Calculated properties

## m-hafnium(IV) oxide, H$_{i}$–V$_{O}$ pair, 4-fold Hf-coordinated O site, mean distance 2.20 Å, total magnetic moment 1 μB for q = 0 and 0 μB for q = -1, metastable configuration for q = 0
DD-r2SCAN results
remark: one charge is never the lowest (negative U); one vibration describes it poorly; the host also self-traps holes; such values missed their lab check
photoluminescence linewidth at 0 K for recombination of a valence-band hole with the defect in charge state -1: 0.49 eV

## 4H-carborundum, V$_{Si}$–Al$_{Si}$ pair, on a hexagonal Si lattice site and a quasi-cubic Si lattice site, respectively, total spin moment 2 μB in the -1 charge state and 3 μB in the -2 charge state
HSE06 results
remark: the same atoms are lower as another defect; the spin is unsure; may be a broken-symmetry spin state; the pair isn't bound at some charges; such values missed their lab check
free-to-bound emission linewidth at 0 K (electron capture in charge state -1): 0.32 eV
photoluminescence linewidth at 0 K for recombination of a valence-band hole with the defect in charge state -2: 0.32 eV

## wurtzite aluminium nitride, V$_{N}$–Zn$_{Al}$ pair, net spin moment: 1 μB for charge -1, 0 μB for charge -2
r2SCAN results
remark: a lower electronic state was found; one charge would lose its carrier to a band; such values missed their lab check
photoluminescence linewidth at 0 K for recombination of a valence-band hole with the defect in charge state -2: 0.51 eV